Q: What does PET-OMat-S (machine-learned potential) give for MnRuAl (P4/nmm)?
A: The single-crystal elastic constant C44 is 172.3 GPa, the Hill-averaged Poisson ratio is 0.272, the longitudinal acoustic velocity (polycrystalline average) is 6.617 km s⁻¹, the transverse acoustic velocity vT in polycrystalline form is 3.702 km s⁻¹ and the Debye temperature from elastic wave velocities is 527.1 K.

Task: estimate the PET-OMat-S (machine-learned potential) result for trigonal KTlS (P3m1) (remark: without LO-TO splitting).
Answer: ω_max(Γ) 198 cm-1

Task: estimate the vdW-DF-cx result for monoclinic HfZrNiS4 (Cm) (+2% biaxial strain in the (001) plane, other dimensions held) (remark: doubtful: the gap is so narrow that the bands may be crossed or inverted).
Answer: calculated electronic band gap 0.14 eV

Q: What does rev-vdW-DF2 give for orthorhombic Te2Se (Pnnm) (remark: doubtful: the gap is so narrow that the bands may be crossed or inverted)?
A: The calculated electronic band gap is 0.08 eV.

Task: estimate the HSE12s+SOC result for vulcanite CuTe (Pmmn) (+3% biaxial strain in the (001) plane).
Answer: calculated electronic band gap 0.00 eV

Task: estimate the DFT-r2SCAN result for hexagonal Ca3AlAsO3 (P6_3/mmc).
Answer: E_f -2.47 eV atom⁻¹

Q: What does HISS give for orthorhombic Cd2TiSe2S2 (Fmm2)?
A: The calculated direct gap Eg,dir is 3.098 eV.

Task: estimate the DFT-r2SCAN result for α-cristobalite GeO2 (P41212).
Answer: E_f -1.75 eV atom⁻¹
Experimentally, GeO2 (phase not stated) has a formation enthalpy of -580 kJ/mol, or -2.004 eV/atom (298 K).

Task: estimate the SevenNet-0 (machine-learned potential) result for trigonal Ta6CN2 (P-31m).
Answer: bulk modulus B0 274 GPa

Task: estimate the DFT-HSE06 result for MgZrPtAg (F-43m).
Answer: calculated electronic band gap 0.00 eV

Q: What does Hartree-Fock give for tetragonal AgCuCdSiS4 (I-4) (remark: doubtful: it relaxed to a cell whose proportions differ from the given one's by over 8%)?
A: The single-crystal elastic constant C33 is 59.84 GPa, the single-crystal elastic constant C44 is 23.92 GPa, the Hill-averaged Poisson ratio is 0.308, the longitudinal acoustic velocity (polycrystalline average) is 4.442 km s⁻¹, the transverse acoustic velocity vT in polycrystalline form is 2.340 km s⁻¹ and the Debye temperature from elastic wave velocities is 270.6 K.

Q: What does QSGW give for rhombohedral Zn5CdO6 (R32)?
A: The calculated electronic band gap is 3.34 eV.

Task: estimate the TASK result for orthorhombic Li2CdGeSe2Te2 (Fmm2) (+1% biaxial strain in the (010) plane).
Answer: calculated direct gap Eg,dir 1.468 eV

Task: estimate the DFT-HSE06 result for ReRh2 (Cmcm) (-1% biaxial strain in the (010) plane).
Answer: calculated electronic band gap 0.00 eV

Q: What does DFT-PBEsol give for MgHgS2 (P3m1)?
A: The mh* (harmonic average over directions) is 0.284 m₀.

Q: What does PET-OMat-S (machine-learned potential) give for K2YBiSeS3 (Pm)?
A: The transverse acoustic velocity vT in polycrystalline form is 2.420 km s⁻¹ and the Debye temperature from elastic wave velocities is 263.4 K.

Task: estimate the SevenNet-l3i5 (machine-learned potential) result for triclinic AgCuAlTe3 (P1).
Answer: E_f -0.24 eV atom⁻¹

Task: estimate the DFT (LDA) result for tetragonal Pd3AuZn4 (P4/mmm).
Answer: E_f -0.49 eV atom⁻¹

Task: estimate the SG4 result for ZrTaSi (I4/mmm) (remark: without LO-TO splitting).
Answer: ω_max(Γ) 357 cm-1

Q: What does r2SCAN+D3(BJ) give for triclinic Tl3Ga3SeS2Te3 (P1)?
A: The E_f is -0.37 eV atom⁻¹.

Q: What does HISS give for ScGaO3 (R-3c)?
A: The min. optical phonon freq. at Γ (imag. as negative) is -253.9 cm-1.

Task: estimate the DFT-HSE06 result for Zn5S4Te (I-4).
Answer: calculated direct gap Eg,dir 2.958 eV

Task: estimate the DFT (LDA) result for trigonal Li3YSc2S3Te3 (P31m).
Answer: calculated electronic band gap 1.09 eV

Task: estimate the DFT-HSE06 result for cubic MgScAu2 (Fm-3m).
Answer: D(E) averaged from about 0.2 eV below to about 0.2 eV above EF 0.425 states/eV per atom and mean magnitude of the group velocity on the Fermi surface 8.757 10⁵ m/s

Q: What does DFT-PBEsol give for TiMoCAs (P63mc) (remark: without LO-TO splitting)?
A: The ω_max(Γ) is 648 cm-1.

Q: What does DFT-PBEsol give for Pt5AgP (P4/mmm)?
A: The D(E) averaged from about 0.2 eV below to about 0.2 eV above EF is 0.744 states/eV per atom.

Q: What does r2SCAN+D3(BJ) give for trigonal TeSbI (P3m1)?
A: The min. optical phonon freq. at Γ (imag. as negative) is 64.41 cm-1.

Q: What does DFT-r2SCAN give for orthorhombic GaAl2N3 (Immm) (remark: doubtful: two programs disagree under PBEsol)?
A: The average lattice thermal conductivity at 300 K is 26.78 W/(m K) and the average lattice thermal conductivity of the isotopically pure crystal at 300 K is 26.98 W/(m K).

Q: What does DFT-PBEsol give for tetragonal MnSnAl (P4_2/mmc)?
A: The transverse acoustic velocity vT in polycrystalline form is 3.113 km s⁻¹ and the Debye temperature from elastic wave velocities is 394.7 K.

Q: What does DFT (LDA) give for CdHgZn2S4 (I-4)?
A: The atomic volume is 21.4 A^3/atom.

Q: What does PET-OMat-S (machine-learned potential) give for YPd2P2 (P4/mmm)?
A: The E_f is -0.90 eV atom⁻¹.

Task: estimate the DFT-PBEsol result for B11 TiAu (+2.25% shear strain between [110] and [001]) (remark: without LO-TO splitting).
Answer: ω_max(Γ) 292 cm-1